First-principles data

DFT-PBEsol predicts that K₂LiF₃ [C2/c] has a mean atomic volume of 16 Å3/atom.
r2SCAN+rVV10 predicts that Ti2MoSn [P4/mmm] has a calculated energy gap of 0.0 eV.
PET-MAD-S 1.6 (machine-learned potential) predicts that TiRh₂Al₃ [Pm] has a mean atomic volume of 15 Å3/atom.
DFT-r2SCAN predicts that Pb₃CdSe₃Te [R3m] has a lowest zone-center optical phonon frequency (negative if imaginary) of 33.69 cm⁻¹.
DFT-PBEsol predicts that Ti₂PtPdGa₂ [P-6m2] has a heat of formation of -0.8 eV atom⁻¹.
PET-OMat-S (machine-learned potential) predicts that YIr₂Zn [R3m] has a Voigt–Reuss–Hill shear modulus of 43.86 GPa, an aggregate Young's modulus Y (VRH) of 117.3 GPa, an elastic stiffness c11 of 265.6 GPa, an elastic stiffness c12 of 164.8 GPa, an elastic stiffness c13 of 68.22 GPa and an elastic stiffness c33 of 110.8 GPa.
DFT-PBEsol gives ScAlGe [I4/mmm] (remark: without LO-TO splitting) a maximum zone-center phonon frequency (no LO-TO splitting) of 331 cm⁻¹.
DFT-r2SCAN predicts that SrNiSiGe2 [Fmm2] has a mean atomic volume of 18 Å3/atom.
DFT (LDA) predicts that Ru₂CuAl [P4mm] (fixed Ag₂CuAl cell) has a density of states N(E) averaged over approximately EF ± 0.2 eV of 0.477 states/eV per atom and an average electron speed at the Fermi level of 2.158 10⁵ m/s.
MS-B86bl gives Sc2ZrZn [P4/mmm] an average electron speed at the Fermi level of 2.423 10⁵ m/s.
DFT-r2SCAN predicts that CsCl₂ [I4/mmm] (-1% [100] uniaxial strain) (remark: without LO-TO splitting) has a maximum zone-center phonon frequency (no LO-TO splitting) of 340 cm⁻¹.
DFT-r2SCAN predicts that Sc₂TiSnN [P4/mmm] has a mean atomic volume of 17 Å3/atom.
MACE-MPA-0 (machine-learned potential) gives Hf3MoAl2 [P-3m1] a Voigt–Reuss–Hill shear modulus of 69.34 GPa, an aggregate Young's modulus Y (VRH) of 181.4 GPa, an elastic stiffness c11 of 263.2 GPa, an elastic stiffness c12 of 113.2 GPa, an elastic stiffness c13 of 94.31 GPa and an elastic stiffness c33 of 287.0 GPa.
DFT-r2SCAN predicts that Ga₃AlNAs₃ [Pmm2] has a ρ_calc of 5.075 g cm⁻³, an average distance from each atom to its closest neighbor of 2.299 angstrom, a lattice constant a of 3.814 angstrom, a unit-cell parameter b of 3.818 angstrom, a c-axis lattice parameter of 10.67 angstrom and an average of the 4 shortest interatomic distances from the As site of 2.408 angstrom.
PET-OMat-S (machine-learned potential) predicts that Sc₅Co₄Fe [P4/mmm] (remark: without LO-TO splitting) has a maximum zone-center phonon frequency (no LO-TO splitting) of 306 cm⁻¹.
AM05 gives MoAl₅ [R-3c] a density of states N(E) averaged over approximately EF ± 0.4 eV of 0.273 states/eV per atom.
SCAN predicts that NiAlSb [F-43m] has a density of states N(E) averaged over approximately EF ± 0.2 eV of 0.263 states/eV per atom and an average electron speed at the Fermi level of 7.092 10⁵ m/s.
DFT-HSE06 gives RbPCl₆ [C2/m] (remark: without LO-TO splitting) a maximum zone-center phonon frequency (no LO-TO splitting) of 467 cm⁻¹.
DFT (LDA) gives antiperovskite Co₃InN a density of states N(E) averaged over approximately EF ± 0.2 eV of 0.843 states/eV per atom, a spin polarisation in the vicinity of the Fermi level of -25.80 % and a highest spin magnetic moment among all atomic sites of 0.729 μB.
SevenNet-l3i5 (machine-learned potential) predicts that AuNO₃ [R-3c] has a mean atomic volume of 15 Å3/atom.
MACE-MPA-0 (machine-learned potential) gives reidite-type HfSiO₄ (under biaxial strain of +1.2% in the (110) plane) an E_strain of 3.326 meV per atom and an average of the two in-plane principal stresses (tension taken as positive) of 4.401 GPa.
DFT-PBEsol gives Mn₃Fe₂ [P4/mmm] (remark: without LO-TO splitting) a maximum zone-center phonon frequency (no LO-TO splitting) of 291 cm⁻¹.
DFT-PBEsol predicts that ordered Cs₀.₂₅K₀.₂₅Rb₀.₅MgAs [I4mm] has a conduction-band effective mass of 0.14 m₀.
HSEsol predicts that Mn₂Fe₇ [P-31m] (remark: not the ground state; doubtful) has a calculated energy gap of 0.0 eV.
OFR2 predicts that WC-type ZrS has a calculated energy gap of 0.0 eV. Experiment gives ZrS (NaCl type, Fm-3m) a band gap of 0 eV (a metal, no gap).
DFT-r2SCAN predicts that ordered InP₀.₆As₀.₄ [I-4m2] has a lowest zone-center optical phonon frequency (negative if imaginary) of 47.00 cm⁻¹, a κl,avg (300 K) of 34.46 W m⁻¹ K⁻¹, a phonon thermal conductivity perpendicular to the c-axis at 300 K of 38.34 W m⁻¹ K⁻¹ and a Tr(κL)/3 at 300 K with zero isotopic mass variance of 34.56 W m⁻¹ K⁻¹.
MACE-MPA-0 (machine-learned potential) gives Ti₃Cu₄ [I4/mmm] (+1% [001] uniaxial strain, lateral dimensions fixed) a lowest zone-center optical phonon frequency (negative if imaginary) of 105.1 cm⁻¹.
DFT-PBEsol predicts that MgYPdAg [R3m] (fixed MgLaPdAg cell) has a density of states N(E) averaged over approximately EF ± 0.2 eV of 0.605 states/eV per atom, an average electron speed at the Fermi level of 5.384 10⁵ m/s, an unscreened plasma energy averaged over polarisation directions of 5.213 eV, an intraband plasma frequency ωp (E ∥ ab) of 5.820 eV, a free-carrier plasma energy in the c direction of 3.713 eV and a ρ0λ averaged over transport directions of 12.48 10⁻¹⁶ Ω m².
PET-OMat-S (machine-learned potential) predicts that YMnAl2 [Cmcm] has a lowest zone-center optical phonon frequency (negative if imaginary) of 88.29 cm⁻¹.
DFT-HSE06 predicts that RbGeH₃ [R3m] has a calculated energy gap of 2.8 eV.
PET-OMat-S (machine-learned potential) predicts that KCoSe2 [R-3m] has a mean atomic volume of 22 Å3/atom.
DFT-HSE06 gives KPrS₂ [R-3m] a highest spin magnetic moment among all atomic sites of 1.975 μB.